DFT results

Formula  Space group  System  Theory  Result
rhombohedral Li2HfWO6  R3  -  vdW-DF-cx  formation energy -2.8 eV/atom
In3GaTe4  P3m1  -  revPBE+D3(BJ)  theoretical band gap 0.2 eV
cubic ScSn3Si4  Pm-3m  -0.75% biaxial strain in the (001) plane  PW91  theoretical band gap 0.0 eV
BaSrCd4As4  P-3m1  at 1 GPa  r2SCAN  volume 26 Å³/atom
tetragonal ordered AlP0.5Sb0.5  P-4m2  -  r2SCAN  volume 25 Å³/atom
Ag2CoSn  F-43m  -  PBEsol  volume 16 Å³/atom
Sn2Ge3Si3  Cm  +1.6% uniaxial strain along [001], other dimensions held  GFN1-xTB (tight binding)  energy relative to the unstrained cell 2.063 meV/atom; uniaxial stress, positive in tension 1.641 GPa
Hf2Ti2CrC5  R-3m  +2% biaxial strain in the (0001) plane  PBEsol  energy relative to the unstrained cell 14.09 meV/atom; mean in-plane stress, positive in tension 10.54 GPa